Calculated properties

When the [Au(CH₂N₅)(OH)]⁻ anion in water (linear, singlet, ligand bound by 1 ring N; ligand, in any protonation state: 5-aminotetrazolate) is calculated with B3LYP-D4/C-PCM with no outer waters, the d(Au–N_ring) is 2.022 angstrom and the Au–O distance to the hydroxido ligand is 2.014 angstrom.